Calculations on a (01-12)-oriented surface of rhombohedral Li2(BH4)(NH2) (R-3) (terminated by H (out of HN), with half a plane of H, H, N (out of HN) and LiH4 beneath, from the bulk band edges) with r2SCAN yield an electron affinity of 1.37 eV.

Calculations on a monoclinic Ru2SeS3(001) slab (P21) (SeS-terminated, with 2 Ru beneath, from the bulk band edges) with HSE06 yield an electron affinity of 4.28 eV.